When the Co-Ru-Ag-Cu compound Co₃RuAg₆Cu₆ (space group Pm) (+0.5% uniaxial deformation along [100]) is calculated with PET-OMat-S (machine-learned potential), the volume per atom is 14 Å^3/atom. When the Pd-Pb compound Pd₇Pb (space group Fm-3m) (under 4 GPa pressure) is calculated with r2SCAN, the volume per atom is 15 Å^3/atom.